Computed values

Compound; Symmetry; System; Method; Result
Hg2Zn5S6Se; R3m; (0001) biaxial strain, ε = -0.75%; GGA-PBE; "strain energy Es 0.907 meV atom⁻¹; mean in-plane stress (negative in compression) -0.842 GPa"
α-TeO2; P41212; -3.6% uniaxial strain along [110], other dimensions held; GGA-PBEsol; "strain energy Es 9.191 meV atom⁻¹; axial stress under uniaxial loading (tensile positive) -5.652 GPa"
zincblende GaBi; F-43m; under uniaxial strain of -0.5% in the [110] direction; PET-OMAD-S (machine-learned potential); "strain energy Es 0.109 meV atom⁻¹; axial stress under uniaxial loading (tensile positive) -0.223 GPa"
FeNiHf2O6; R3; (0001) biaxial strain, ε = +3%; SevenNet-0 (machine-learned potential); "strain energy Es 16.59 meV atom⁻¹; mean in-plane stress (negative in compression) 7.575 GPa"
Cu3In2GaSe6; P-4m2; +1% biaxial strain in (001), no Poisson relaxation; SevenNet-0 (machine-learned potential); "strain energy Es 1.678 meV atom⁻¹; mean in-plane stress (negative in compression) 1.072 GPa"
beta-Cu2HgI4; -; under uniaxial strain of +1.2% in the [110] direction; PET-MAD-S 1.6+D3(BJ) (machine-learned potential); "strain energy Es 0.521 meV atom⁻¹; axial stress under uniaxial loading (tensile positive) 0.419 GPa"
filled skutterudite LaFe4P12; -; -2.4% [111] uniaxial strain, lateral dimensions fixed; PET-OMAD-S (machine-learned potential); "strain energy Es 7.814 meV atom⁻¹; axial stress under uniaxial loading (tensile positive) -7.789 GPa"
Pb3STe2; I4/mmm; +0.8% biaxial strain in the (001) plane; PET-OMat-S (machine-learned potential); "strain energy Es 1.367 meV atom⁻¹; mean in-plane stress (negative in compression) 0.816 GPa"
wurtzite GaP; P6_3mc; (0001) biaxial strain, ε = -1.5%; PET-OMat-S (machine-learned potential); "strain energy Es 5.436 meV atom⁻¹; mean in-plane stress (negative in compression) -2.833 GPa"
Li2Ga; Cmcm; (010) biaxial strain, ε = +1.5%; PET-OMat-S (machine-learned potential); "strain energy Es 1.178 meV atom⁻¹; mean in-plane stress (negative in compression) 0.821 GPa"
Mg2GeSiO6; R3; -1% biaxial strain in the (0001) plane; SevenNet-0 (machine-learned potential); "strain energy Es 2.766 meV atom⁻¹; mean in-plane stress (negative in compression) -4.704 GPa"
PtSe2; -; sheet, -0.75% biaxial strain in its plane; GGA-PBEsol; "strain energy Es 1.605 meV atom⁻¹; average in-plane stress (tensile positive) -0.727 N/m"